First-principles data

| Formula | Space group | Case | Theory | Remark | Result |
|---|---|---|---|---|---|
| reaction Rh(CH2CHCHCH2)Cp(g) + 9 HCOOH(g) → Rh(s) + 18 CO(g) + 29/2 H2(g) | - | - | ωB97M(2) with measured sublimation enthalpies | the same calculation in ωB97M-V missed its lab check | ΔrH(298 K) 12.58 eV |
| 4H-SiC | P63mc | Zn on Si's site, 4H polytype, hexagonal (h) Si site, charge -1, 1 unpaired electron, no free-carrier scattering, averaged over directions | HSE06 (partly with r2SCAN force constants) + T-matrix and Boltzmann transport | the same calculation in r2SCAN missed its lab check on dopants that give free carriers; the defect's scattering is probably a little low; leaves out scattering by the defect's spin or reorientation; rough, as its electronic state depends on the k-points | lattice thermal conductivity κL (300 K, 1e17 defects/cm³) 468 W/(m·K); lattice component of the thermal conductivity at 300 K with 1 × 10¹⁸ defects per cm³ 443 W/(m·K); κph (T = 300 K, n_def = 1 × 10¹⁹ cm⁻³) 347 W/(m·K); lattice thermal conductivity κL (300 K, 1e20 defects/cm³) 186 W/(m·K) |
| Mo(110), with half a layer of O in threefold hollows (2×1) | - | surface O atom (bonded to 3 Mo, and to Si of the adsorbate; 0.2 Å above the adsorbate-free surface's top heavy atom) beside the adsorbed product of the step SiH3(NiPr2) → SiH3* + NiPr2*, coverage 0.89 per nm² | RPBE ΔSCF on r2SCAN+rVV10 geometries | its lab check passed, but had no case like this; the product may have lower forms | O 1s core-level binding energy relative to EF (calibrated against one experimental peak) 531.69 eV |
| (101)-oriented α-cristobalite SiO₂ with 4.9 single surface silanol groups per square nanometer | - | etch step (*O)2SiCl2 + Cl2(g) → (*O)SiCl3 + *OCl (Cl2 breaking the Si-O back bond; once the site has reacted with 1 HCl), 1.63 nm² surface cell | r2SCAN+rVV10 | charges from the smooth valence density | sum of the Bader charges of the atoms from the gas phase (products adsorbed) -0.52 e |
| GaSb:Si (F-43m, N_Si = 2.7×10²⁰ cm⁻³, 1.56% of Ga sites) | - | neutral dopants in a periodic supercell, lattice constants fixed at the undoped r2SCAN+rVV10 values, without SOC | TASK on r2SCAN geometries | the same calculation in HSE06 missed its lab check | ΔEBM (pristine host, rigid-band model, equal electron density) 0.464 eV; electron optical mass (pristine host, rigid-band model, same carrier concentration) 0.160 m_0; unscreened free-carrier plasma energy from rigid filling of the undoped host's conduction bands to the same electron concentration 1.54 eV |
| free-standing (001) slab of antipolar orthorhombic (Pbca) HfO₂ with 6 cation layers | - | a × b × c = 10.0 × 5.2 × 5.0 Å for indexing, unterminated, 1 Ti_Hf in a 52 Å² surface cell, dopants in the surface-most cation layer | one-shot HSE06 on r2SCAN+rVV10 orbitals and geometries | not checked against measurements; the k-mesh can miss a band edge | ionization potential (IP) at the face nearest the dopants 7.29 eV; ionization energy at the surface far from the dopants 7.84 eV; electron affinity (EA) at the face closest to the dopants 2.38 eV; electron affinity of the far surface 2.93 eV; computed energy band gap (counting any surface states) 4.91 eV |
| gaseous VO(OMe)2 | - | name: dimethoxooxovanadium | binary-encounter-Bethe (BEB) theory on G0W0 levels//ωB97X-D3(BJ) | not checked against measurements | total ionization cross section at an incident electron energy of 70 eV 14.6 Å²; total ionization cross section at an incident electron energy of 100 eV 14.7 Å²; total ionization cross section at an incident electron energy of 200 eV 12.4 Å²; total ionization cross section at an incident electron energy of 500 eV 7.65 Å²; total ionization cross section at an incident electron energy of 1000 eV 4.73 Å² |
| cubic BN (F-43m) with Si on 1.56% of the N sites (1.3×10²¹ cm⁻³) | - | periodic array of neutral dopants, at the undoped r2SCAN lattice, site symmetry 3m, no spin-orbit coupling | LAK on r2SCAN geometries | not checked against measurements; another form is close in energy, and other methods may prefer it | hole–dopant scattering potential (rms matrix element × cell volume) for states 0.75 Å⁻¹ apart and 0.30 eV from the band edge 16 eV Å³ |
| Sn impurity at the Σ9 (114)[11̄0] symmetric tilt grain boundary in face-centered cubic Ir | - | solute on the Ir site 0.6 Å away from the interface plane, boundary area of 1.25 nm² per solute atom | r²SCAN | this method missed its lab check | segregation energy from substitutional solution in bulk iridium (negative when the solute is bound) -0.85 eV |
| protolytic cleavage of a ligand from TiI₄ by CH₃C(O)OH yielding Ti(CH₃C(O)O)I3 and HI in the gas phase | - | - | transition-state theory with Eckart tunneling on ωB97M-V//ωB97X-D3(BJ) | this method missed its lab check on rates | decadic logarithm of the fraction of reactive collisions in the infinite-pressure limit at 100 °C -7.3; decadic logarithm of the fraction of reactive collisions in the infinite-pressure limit at 200 °C -6.8; decadic logarithm of the fraction of reactive collisions in the infinite-pressure limit at 300 °C -6.5; decadic logarithm of the fraction of reactive collisions in the infinite-pressure limit at 400 °C -6.2 |
| ZnEt2 adsorbed on Cu(100), with half a layer of Cl in fourfold hollows (c(2×2)) | - | molecular adsorption, coverage 0.99 nm⁻² | rev-vdW-DF2 | not checked against measurements | adsorption energy (negative if bound) -0.46 eV |
| hydrogenated amorphous silicon, with 10% H (modelled as H12Si108) | - | reaction Si-H + NH3 → Si-NH2 + H2 of one molecule with one Si-H bond, at one 1.5 Å bond picked as typical, with the attacked Si bonded to H at 1.50, Si at 2.35, Si at 2.36 and Si at 2.36 Å, and the leaving H to 1 Si | r2SCAN on r2SCAN+rVV10 geometries | the same calculation in r2SCAN+rVV10 missed its lab check on reaction energies; a learned potential made the glass; some cells of the glass have a lower form | reaction energy ΔE (from the isolated molecule and bare glass, byproduct released as gas, negative if favorable) 0.16 eV |